{"compound": "NbWMo2Se8", "space_group": "P-6m2", "method": "LDA", "density of states within about 0.4 eV of the Fermi level [states/eV per atom]": 0.241}